Computed values

## FeCo$_{3}$Pt$_{2}$ (P2/m, #10)
EAM (force field) results
wavenumber of the lowest-lying optical phonon at the Brillouin zone centre (negative if imaginary): 56.76 cm^-1

## MoNi2Ga (P4/mmm)
r2SCAN results
mean atomic volume: 12 Å^3/atom

## GeSi7C8 (F-43m)
vdW-DF2 results
VRH shear modulus G: 180.5 GPa
E$_{Hill}$: 407.9 GPa
elastic constant C$_{11}$: 360.1 GPa
elastic constant C$_{12}$: 95.77 GPa
elastic constant C$_{44}$: 222.4 GPa

## TaV (Pm$\bar{3}$m, #221), (1,1) superlattice
LDA+SOC results
density of states within about 0.4 eV of the Fermi energy: 1.628 states/eV per atom

## GaAlWO$_{6}$ (P$\bar{3}$1c, #163)
LDA results
remark: doubtful: it includes the strain energy of another functional's geometry
formation energy: -2.6 eV atom⁻¹

## ordered NaIn$_{0.5}$Ga$_{0.5}$S$_{2}$ (I$\bar{4}$2m, #121)
PBEsol results
formation energy: -0.9 eV atom⁻¹

## MgPt$_{2}$Ga (I4/mmm, #139)
HSE06 results
B$_{0}$: 169 GPa

## RbAgS (P6$_{3}$/mmc, #194)
PBEsol+D3(BJ) results
mean atomic volume: 25 Å^3/atom

## Hf$_{2}$O (P$\bar{3}$m1, #164)
r2SCAN results
elastic constant C$_{13}$: 123.5 GPa
elastic constant C$_{33}$: 326.1 GPa
elastic constant C$_{44}$: 124.4 GPa
Hill-averaged Poisson ratio: 0.252
longitudinal acoustic velocity (polycrystalline average): 5.037 km/s
speed of sound (shear waves, polycrystal): 2.901 km/s

## AlAsO4 (Cmcm)
TASK results
computed band gap E$_{g}$: 4.9 eV

## ordered In$_{0.75}$Ga$_{0.25}$Se (R3m, #160), under uniaxial strain of +1.6% in the [11$\bar{2}$0] direction, other dimensions fixed
MACE-MPA-0+D3(BJ) (machine-learned potential) results
remark: without LO-TO splitting
highest Γ-point phonon frequency: 248 cm^-1

## manganese (R$\bar{3}$m, #166)
HSE06 results
wavenumber of the lowest-lying optical phonon at the Brillouin zone centre (negative if imaginary): 46.59 cm^-1

## VMo$_{2}$S$_{4}$ (C2/m, #12)
OFR2 results
remark: not the ground state
magnetization M: 0.4 Bohr magnetons per atom

## L21 Co$_{2}$FeAl, under biaxial strain of -1% in the (001) plane
EAM (force field) results
energy difference ΔE with respect to the unstrained lattice: 1.292 meV atom⁻¹
average in-plane normal stress (+ tensile, − compressive): -1.683 GPa

## nickel orthosilicate (Fd$\bar{3}$m, #227), under biaxial strain of -0.8% in the (110) plane
rigid-ion Morse (force field) results
energy difference ΔE with respect to the unstrained lattice: 1.488 meV atom⁻¹
average in-plane normal stress (+ tensile, − compressive): -3.182 GPa

## Ti$_{2}$Ir (I4/mmm, #139)
HSE06 results
computed band gap E$_{g}$: 0.0 eV

## CaBeSi (F$\bar{4}$3m, #216)
TASK results
electron band mass: 0.39 m_0

## KCuSe (Cmcm, #63)
r2SCAN+D3(BJ)-ATM results
wavenumber of the lowest-lying optical phonon at the Brillouin zone centre (negative if imaginary): 32.53 cm^-1
mean high-frequency relative permittivity: 3.775
directionally averaged long-wavelength refractive index: 1.943

## SrMg$_{2}$Zn$_{2}$ (I4/mmm, #139)
PET-MAD-S 1.6 (machine-learned potential) results
mean atomic volume: 24 Å^3/atom

## MgCd$_{2}$Be$_{2}$Te$_{5}$ (I$\bar{4}$m2, #119)
r2SCAN results
crystallographic density D$_{x}$: 5.087 g/cm3
average distance from each atom to its closest neighbor: 2.648 Å
unit-cell edge length a: 4.318 Å
unit-cell parameter c: 31.70 Å
avg. NN distance at the Be site (4 neighbors): 2.526 Å

## FeSeS (Pmn2$_{1}$, #31), strained +0.75% in shear between [010] and [001]
RS-DDH results
computed minimum vertical band gap: 1.678 eV

## Sc$_{3}$Cu$_{2}$Al (P4/mmm, #123)
mBEEF results
density of states within about 0.4 eV of the Fermi energy: 0.621 states/eV per atom

## CuNi$_{3}$In$_{4}$ (Im$\bar{3}$m, #229)
MACE-MPA-0 (machine-learned potential) results
remark: without LO-TO splitting
highest Γ-point phonon frequency: 185 cm^-1

## Nb$_{5}$Cr (Cmmm, #65), under 5 GPa
r2SCAN+rVV10 results
density of states within about 0.2 eV of the Fermi energy: 1.174 states/eV per atom

## CaMgPd$_{2}$Zn (I$\bar{4}$m2, #119)
HSE06 results
density of states within about 0.2 eV of the Fermi energy: 0.324 states/eV per atom

## NaZnTeH (R$\bar{3}$m, #166)
rev-vdW-DF2 results
remark: doubtful
electron band mass: 0.30 m_0

## ordered K$_{0.5}$Li$_{0.5}$BeAs (P$\bar{3}$m1, #164)
r2SCAN results
unit-cell edge length a: 3.823 Å
unit-cell parameter c: 8.930 Å
crystallographic density D$_{x}$: 3.143 g/cm3
average distance from each atom to its closest neighbor: 2.512 Å

## NiPd$_{2}$Zn (Fm$\bar{3}$m, #225)
PBEsol results
remark: without LO-TO splitting
highest Γ-point phonon frequency: 215 cm^-1

## B3NP2 (Imm2), +3% uniaxial strain along [010], other dimensions held
LDA results
energy difference ΔE with respect to the unstrained lattice: 13.12 meV atom⁻¹
tension-positive uniaxial stress: 14.47 GPa

## ordered K$_{0.5}$Na$_{1.5}$S (P$\bar{4}$m2, #115)
HSE06 results
remark: doubtful: it includes the strain energy of another functional's geometry
formation energy: -1.1 eV atom⁻¹

## Zr$_{4}$CN$_{3}$ (Pmmm, #47)
optB88-vdW results
formation energy: -1.8 eV atom⁻¹

## NaAgLiSb (P6$_{3}$mc, #186), under biaxial strain of +1% in the (0001) plane
r2SCAN results
unit-cell edge length a: 4.856 Å
unit-cell parameter c: 8.768 Å
crystallographic density D$_{x}$: 4.815 g/cm3
average distance from each atom to its closest neighbor: 2.876 Å
minimum first-shell distance around Na: 2.899 Å
maximum distance from Na to its first-shell neighbors: 3.710 Å